{"formula": "K2SrNiN6O12", "sg": "Fm-3", "case": "at 3 GPa", "xc": "r²SCAN", "a [angstrom]": 10.21, "density [g/cm^3]": 3.123, "average nearest-neighbor distance [angstrom]": 1.508, "shortest bond length from K to its first coordination sphere [angstrom]": 2.953, "maximum first-shell K–neighbour separation r_max [angstrom]": 2.953, "volume strain εV [%]": -6.096, "experiment": "K2SrNiN6O12 (J2_1 or related cubic structure, Fm-3) at ambient pressure: a = 10.51 Å"}
{"formula": "C4 Mo1 Zr3", "sg": "#12", "case": "+4.5% uniaxial strain along [001]", "xc": "PBEsol", "a [angstrom]": 10.65, "lattice constant b [angstrom]": 3.208, "c lattice constant [angstrom]": 5.847, "density [g/cm^3]": 7.074, "average nearest-neighbor distance [angstrom]": 2.267, "shortest bond length from C to its first coordination sphere [angstrom]": 2.229}
{"formula": "ordered Ga0.75Al0.25N", "sg": "#8", "case": "+1% biaxial strain in the (001) plane", "xc": "PBE", "a [angstrom]": 11.89, "lattice constant b [angstrom]": 3.228, "c lattice constant [angstrom]": 5.518, "density [g/cm^3]": 5.216, "average nearest-neighbor distance [angstrom]": 1.943, "shortest bond length from Al to its first coordination sphere [angstrom]": 1.911}
{"formula": "In2GaAlO6", "sg": "Cm", "xc": "PBE", "a [angstrom]": 12.32, "lattice constant b [angstrom]": 3.164, "c lattice constant [angstrom]": 6.452, "density [g/cm^3]": 5.807, "average nearest-neighbor distance [angstrom]": 1.958, "∠(a, c) of the conventional cell [deg]": 106.2}